When elpasolite K₂NaAlH₆ is calculated with r²SCAN+rVV10, the net spin moment is 0.00 μ_B/atom.
When Ba2YCl7 [P21/c] is calculated with r²SCAN+rVV10, the net spin moment is 0.00 μ_B/atom.
When K₂Pb₂O₃ (potassium lead oxide) [R32] is calculated with DFT-HSE06, the net spin moment is 0.00 μ_B/atom.
When CaMgCu₂Ge₂ (calcium magnesium copper germanide) [P4/nmm] is calculated with DFT-PBEsol, the net spin moment is 0.00 μ_B/atom.
We ran DFT-r2SCAN on BaCeO3 [Imma] and found that its net spin moment is 0.00 μ_B/atom.
We ran r²SCAN+rVV10 on Sb [Im-3m] and found that its net spin moment is 0.00 μ_B/atom.
We ran r²SCAN+rVV10 on Rb₂NaBiBr₆ (rubidium sodium bismuth bromide) [Fm-3m] and found that its net spin moment is 0.00 μ_B/atom.
When NH4AgCl4 [P-4] is calculated with r²SCAN+rVV10, the net spin moment is 0.00 μ_B/atom.